Within rev-vdW-DF2//r2SCAN+rVV10, the reaction O-AlMe(OiPr)* + OH → O-Al(OH)(OiPr)* + Me (ligand's substitution by a radical; following O-H* + AlMe2(OiPr) → O-AlMe(OiPr)* + CH4; the grafted Al is bonded to one O and one OH of the surface) on alpha-cristobalite SiO2 (101) surface, single silanol coverage 4.9 /nm² (A = 1.63 nm² per surface cell) (remark: not checked against measurements; a barrierless path may exist; the saddle may be that of another motion) is found to have a transition-state energy (relative to the separated reactants) of -1.50 eV and a reverse barrier (from the adsorbed products) of 0.85 eV.
The reaction Sn-O + NH3 → Sn-NH2 + H-O of one molecule with one Sn-O bond in SnO2 (amorphous) (a single typical 2.06 Å bond between the attacked Sn (bound to 5 O) and the leaving O (bound to 3 Sn, angles to the bond 119° and 131°)) was studied in PBE0-D3(BJ) on r2SCAN+rVV10 geometries (remark: barely checked against measurements; a learned potential made the glass; other bonds change too; probably about 0.2 eV too low, to judge by coupled cluster on molecules; the search is unsure in glasses with a metal), where its transition-state energy (relative to the free gas and the empty glass) equals 2.59 eV and its activation barrier (from the molecule's lowest state beside the bond) equals 0.78 eV.
The reaction Si-O + H2 → Si-H + H-O of one molecule with one Si-O bond in Hf2Si2O5N2 (amorphous) (at one 1.59 Å bond picked as typical, with the attacked Si bonded to 2 O and 2 N, and the leaving O to 1 Si and 1 Hf at an angle of 171° to the bond) was studied in r2SCAN+rVV10 (remark: barely checked against measurements; a learned potential made the glass; other bonds change too; probably about 0.2 eV too low, to judge by coupled cluster on molecules; the search is unsure in glasses with a metal; the attacked bond doesn't fully break), where its transition-state energy (relative to the free gas and the empty glass) equals 2.39 eV and its activation barrier (from the molecule's lowest state beside the bond) equals 2.68 eV.
Within rev-vdW-DF2//r2SCAN+rVV10, the etch step (*N)2(*NH)Si(OH) + HCl(g) → (*N)2(*NH)SiCl + H2O(g) (HCl replacing OH) on β-Si3N4(0001) (NH2: 6.0 nm⁻², NH: 6.0 nm⁻²) (simulation cell of 1.50 nm²) (remark: r2SCAN+rVV10 missed its lab check on barriers; a higher saddle may lie on the way) is found to have a transition-state energy (relative to the separated reactants) of 1.33 eV and a reverse barrier (from the adsorbed products) of 1.47 eV.
The etch step Cl(g) → Cl (on its neighbour Si), with none of the surface's bonds parted (the first reaction of Cl• near the Si-Si back bond of (*O)(*Si)(*SiCl)SiCl; O inserted in one of its back bonds) on Si(100)-(2×1), with one Cl on each dimer atom (1.18 nm² cell) was studied in HSE06-D3(BJ)//r2SCAN+rVV10 (remark: this method missed its lab check on barriers; another bond may react more easily; its electronic state is in doubt; semilocal DFT tends to lower or remove radicals' barriers; the etchant has already bound at the start; the path was followed in a higher electronic state; the saddle may be that of another motion; without the halogen atom's spin-orbit coupling), where its transition-state energy (relative to the separated reactants) equals -1.12 eV.
Within RPBE//r2SCAN+rVV10, the reaction N2H4(g) → N2H3* + H* (dissociative adsorption; N2H3 goes to the In rest atom and H to the In adatom) at an adatom and the nearest rest atom (bare In and bare In) on InN (0001) surface, 2×2, In adatoms, otherwise adsorbate-free (A = 1.30 nm² per surface cell) (remark: r2SCAN+rVV10 missed its lab check on barriers; its electronic state is in doubt) is found to have a transition-state energy (relative to the separated reactants) of 0.50 eV and a reverse barrier of 0.85 eV.